Sr₂CaRh₂ (space group Immm); r2SCAN; Re(ε) at 633 nm: 1.8; imaginary relative permittivity (2nk) at 633 nm: 13
Ti₄Al₂CO (space group P3̄m1); r2SCAN; Re(ε) at 633 nm: 2.2; imaginary relative permittivity (2nk) at 633 nm: 18